compound	space group	functional	result
YNi2Al5	I4/mmm, tetragonal	DFT-r2SCAN	interband ε2 (3 eV) 18; interband ε2 (5 eV) 9.0
YPdAs	P63/mmc, hexagonal	DFT-r2SCAN	interband ε2 (3 eV) 8.6; interband ε2 (5 eV) 7.8
La8SiBi3Te4	R-3m, rhombohedral	r2SCAN+rVV10	interband ε2 (3 eV) 9.2; interband ε2 (5 eV) 9.7
MgRh4B4	P42/nmc, tetragonal	DFT-r2SCAN	interband ε2 (0.5 eV) 34; interband ε2 (0.75 eV) 37; interband ε2 (1 eV) 29; interband ε2 (1.25 eV) 23; interband ε2 (1.5 eV) 20; interband ε2 (2 eV) 22
Cu15Ga	P4/mmm, tetragonal	DFT-r2SCAN	interband ε2 (3 eV) 7.1; interband ε2 (5 eV) 6.7
Ba2PdGa	R3m, rhombohedral	r2SCAN+rVV10	interband ε2 (3 eV) 3.7; interband ε2 (5 eV) 2.5
PtZnAl	Cmcm	DFT-r2SCAN	interband ε2 (3 eV) 13; interband ε2 (5 eV) 7.3
NiAgSn2	P-3m1, trigonal	DFT-r2SCAN	interband ε2 (0.5 eV) 70; interband ε2 (0.75 eV) 46; interband ε2 (1 eV) 34; interband ε2 (1.25 eV) 25; interband ε2 (1.5 eV) 16; interband ε2 (2 eV) 17
IrInSn3	Pmma, orthorhombic	DFT-r2SCAN	interband ε2 (3 eV) 14; interband ε2 (5 eV) 8.3
Hf2ZnIn	I4/mmm, tetragonal	DFT-r2SCAN	interband ε2 (3 eV) 14; interband ε2 (5 eV) 9.0
MgVRhIr	P4mm, tetragonal	DFT-r2SCAN	interband ε2 (3 eV) 21; interband ε2 (5 eV) 9.4
Mg3Ir	P63cm, hexagonal	DFT-r2SCAN	interband ε2 (3 eV) 12; interband ε2 (5 eV) 4.2